First-principles data

Task: estimate the r2SCAN on r2SCAN+rVV10 geometries result for a surface Cu atom (bonded to 9 Cu, and to W of the adsorbate; 0.1 Å below the adsorbate-free surface's top heavy atom) beside the adsorbed product of the step WCl4* → WCl3* + Cl* (earlier: WCl5 dissociates at its bond to Cl) on clean Cu(111) (θ = 1.14 nm⁻²) (remark: the product may have lower forms).
Answer: ground-state q_Bader(Cu) -0.15 e and Bader atomic charge q(Cu) in the core-hole final state, hole charge counted 0.36 e